DFT results

* Ni4PdCo3 (space group C2/m, #12), at 5 GPa: EAM (force field) cell volume per atom 11 Å³/atom
* ScLa5As6 (space group C2/m, #12): DFT-r2SCAN average of the 6 shortest interatomic distances from the As site 3.047 Å
* Zn5CdMgO7 (space group R3m, #160), at 2.5 GPa: mBEEF (remark: doubtful: the differences between the cells may be largely numerical noise or rounding) computed energy band gap 1.1 eV
* Zr2HfCo2S8 (space group C2/m, #12): DFT-PBEsol electronic density of states near the Fermi level (within about 0.4 eV) 0.469 states/eV per atom
* InMo3Cr2V6 (space group Immm, #71), at 12 GPa: DFT-HSE06 electronic density of states near the Fermi level (within about 0.4 eV) 0.529 states/eV per atom
* CrTi2 (space group I4/mmm, #139): DFT-PBEsol formation energy per atom 0.1 eV per atom
* Sn3Ga2Cd2 (space group P-1, #2): DFT-r2SCAN (remark: without LO-TO splitting) highest optical phonon frequency at Γ 134 cm⁻¹
* SrPbMo2O8 (space group I-4), +1.6% uniaxial strain along [001], other dimensions held: OFR2 strain energy Es 0.948 meV/atom, axial stress under uniaxial loading (tensile positive) 1.552 GPa
* WAg4O5 (space group I4/m, #87), ε_biax = +2% in the (001) plane: GAM strain energy Es 3.237 meV/atom, avg. in-plane stress (+ = tension) 1.909 GPa
* Cr3Au7 (space group C2/m): MACE-MPA-0 (machine-learned potential) (remark: not the ground state) K0 126 GPa
* α-Bi, ε_biax = -1% in the (10-10) plane: DFT-r2SCAN lattice parameter c 12.24 Å, density 9.574 g/cc, mean nearest-neighbour (NN) spacing 3.065 Å, minimum first-shell distance around Bi 3.065 Å, longest Bi–neighbour distance in the first coordination sphere 3.602 Å, out-of-plane strain normal to (10-10) 0.802 % [experimental value: unstrained Bi (R-3m): density 9.78 g/cm³; unstrained Bi (hex, R-3m): a = 4.546, c = 11.86 Å]
* Rh3Cr (space group Pm-3m, #221), uniaxial [111] strain of +2.4%: LAK magnetization M 0.4 Bohr magnetons per atom
* RuBiK2O6 (space group Fm-3m, #225), in the unit cell of K2NbRuO6: MACE-MPA-0 (machine-learned potential) aggregate compressional wave velocity VP 6.615 km/s, polycrystalline transverse sound velocity 3.352 km/s, Debye temperature derived from elastic moduli 478.2 K
* Co3TiB2 (space group P6/mmm, #191): DFT-PBEsol cell volume per atom 9 Å³/atom
* Cu2SrSiS4 (space group I-4, #82): DFT-HSE06 computed energy band gap 2.7 eV [experimental value: Cu2SrSiS4 (trigonal): band gap 3.4 eV]
* PtNiCs4Se4 (space group Cm, #8): DFT-PBEsol density 5.799 g/cc, mean nearest-neighbour (NN) spacing 2.869 Å, a 12.93 Å, b-axis lattice constant 3.738 Å, lattice parameter c 13.05 Å, β (conventional cell) 90.59 degrees